{"compound": "gaseous ZrCl3(hmds)⁻", "system": "doublet, anion of: (bis(trimethylsilyl)amido)trichlorozirconium", "method": "ωB97X-D3(BJ)", "Zr–Cl distance (center to ligand) [angstrom]": 2.444, "Zr–N interatomic distance [angstrom]": 2.089, "smallest chlorine–zirconium–chlorine angle [deg]": 99, "maximum Cl–Zr–Cl valence angle [deg]": 135, "minimum Cl-Zr-N angle [deg]": 99, "largest ∠Cl–Zr–N [deg]": 125}